HSE06 run on AuCl₆Cs₂Sb (Fm-3m) finished: computed band gap Eg = 1.00 eV